Within N12, a neutral Fe-on-Ca antisite in monoclinic CaFeTaO5 (space group C2/c, monoclinic) (32 atoms per supercell) is found to have an E_onset (α = 10 μm⁻¹) of 2.164 eV, a reflectance at 589 nm of 22.28 %, an index of refraction at 589 nm of 2.716, an absorption index k at 589 nm of 0.410, an index of refraction at 193 nm of 1.562 and an absorption index k at 193 nm of 1.124.
monoclinic BaSbO3 (space group C2/m, monoclinic) was studied in GGA-PBEsol, where its E_onset (α = 10 μm⁻¹) equals 1.594 eV, its reflectance at 589 nm equals 29.73 %, its index of refraction at 589 nm equals 1.759, its absorption index k at 589 nm equals 1.550, its index of refraction at 193 nm equals 2.296 and its absorption index k at 193 nm equals 1.043.
Within r²SCAN, rhombohedral CsICl6 (space group R-3m, rhombohedral) is found to have an E_onset (α = 10 μm⁻¹) of 2.563 eV, a reflectance at 589 nm of 20.10 %, an index of refraction at 589 nm of 2.625, an absorption index k at 589 nm of 0.000, an index of refraction at 193 nm of 0.922 and an absorption index k at 193 nm of 0.000.
Within HSE, tetragonal Zn2SnSe4 (space group P-42m, tetragonal) is found to have an E_onset (α = 10 μm⁻¹) of 2.861 eV, a reflectance at 589 nm of 21.28 %, an index of refraction at 589 nm of 2.704, an absorption index k at 589 nm of 0.141, an index of refraction at 193 nm of 2.342 and an absorption index k at 193 nm of 1.796.